YCoSi2 (Cmcm), (001) top surface, current in that plane and perpendicular to [100], single crystal with fully diffuse surfaces by r2SCAN + a Boltzmann size-effect model (remark: not checked against measurements; its bulk resistivity comes from a calculation that missed its lab check) => square-wire resistivity at 295 K (5 nm wide) 160 μΩ cm, square-wire resistivity at 295 K (10 nm wide) 115 μΩ cm, square-wire resistivity at 295 K (20 nm wide) 93.3 μΩ cm
YCoGe2 (Cmcm, orthorhombic), grain-boundary-free, perfectly rough surfaces (p = 0), orientationally averaged by PBEsol + a Boltzmann size-effect model (remark: not checked against measurements; its bulk resistivity comes from a calculation that missed its lab check) => square-wire resistivity at 295 K (5 nm wide) 70.0 μΩ cm, square-wire resistivity at 295 K (10 nm wide) 49.4 μΩ cm, square-wire resistivity at 295 K (20 nm wide) 39.3 μΩ cm, square-wire resistivity at 295 K (50 nm wide) 33.7 μΩ cm
Lu2Ni2In (Cmmm), (100) top surface, current in that plane and perpendicular to [001], single crystal with fully diffuse surfaces, with the a axis shorter than b by r2SCAN + a Boltzmann size-effect model (remark: not checked against measurements; its bulk resistivity comes from a calculation that missed its lab check) => square-wire resistivity at 295 K (5 nm wide) 75.6 μΩ cm, square-wire resistivity at 295 K (10 nm wide) 55.7 μΩ cm, square-wire resistivity at 295 K (20 nm wide) 45.0 μΩ cm
LuCu2 (Imma, orthorhombic), (001) single crystal, in-plane transport perpendicular to [100], fully diffuse surface scattering (p = 0) by r2SCAN + a Boltzmann size-effect model (remark: not checked against measurements; its bulk resistivity comes from a calculation that missed its lab check) => square-wire resistivity at 295 K (5 nm wide) 37.2 μΩ cm, square-wire resistivity at 295 K (10 nm wide) 29.5 μΩ cm, square-wire resistivity at 295 K (20 nm wide) 25.3 μΩ cm
Ca2Pt2Cd (Immm, orthorhombic), (101) single crystal, in-plane transport perpendicular to [11-1], fully diffuse surface scattering (p = 0) by r2SCAN + a Boltzmann size-effect model (remark: not checked against measurements; its bulk resistivity comes from a calculation that missed its lab check) => square-wire resistivity at 295 K (5 nm wide) 44.6 μΩ cm, square-wire resistivity at 295 K (10 nm wide) 27.6 μΩ cm, square-wire resistivity at 295 K (20 nm wide) 19.0 μΩ cm
LiIr3 (Imm2, orthorhombic), (100) single crystal, in-plane transport perpendicular to [001], fully diffuse surface scattering (p = 0) by r2SCAN + a Boltzmann size-effect model (remark: not checked against measurements; its bulk resistivity comes from a calculation that missed its lab check) => square-wire resistivity at 295 K (5 nm wide) 42.6 μΩ cm, square-wire resistivity at 295 K (10 nm wide) 32.9 μΩ cm, square-wire resistivity at 295 K (20 nm wide) 27.8 μΩ cm
Lu2Ni2Al (Immm, orthorhombic), grain-boundary-free, perfectly rough surfaces (p = 0), orientationally averaged by r2SCAN + spin-orbit coupling + a Boltzmann size-effect model (remark: not checked against measurements; its bulk resistivity comes from a calculation that missed its lab check) => square-wire resistivity at 295 K (5 nm wide) 63.9 μΩ cm, square-wire resistivity at 295 K (10 nm wide) 44.9 μΩ cm, square-wire resistivity at 295 K (20 nm wide) 35.4 μΩ cm, square-wire resistivity at 295 K (50 nm wide) 30.0 μΩ cm
MoCo2B4 (Immm, orthorhombic), grain-boundary-free, perfectly rough surfaces (p = 0), orientationally averaged by PBEsol + a Boltzmann size-effect model (remark: not checked against measurements; its bulk resistivity comes from a calculation that missed its lab check) => square-wire resistivity at 295 K (5 nm wide) 42.9 μΩ cm, square-wire resistivity at 295 K (10 nm wide) 27.0 μΩ cm, square-wire resistivity at 295 K (20 nm wide) 18.8 μΩ cm, square-wire resistivity at 295 K (50 nm wide) 13.9 μΩ cm
Nb3B4 (Immm, orthorhombic), (011) single crystal, in-plane transport perpendicular to [100], fully diffuse surface scattering (p = 0) by r2SCAN + a Boltzmann size-effect model (remark: not checked against measurements; its bulk resistivity comes from a calculation that missed its lab check) => square-wire resistivity at 295 K (5 nm wide) 35.5 μΩ cm, square-wire resistivity at 295 K (10 nm wide) 23.2 μΩ cm, square-wire resistivity at 295 K (20 nm wide) 17.0 μΩ cm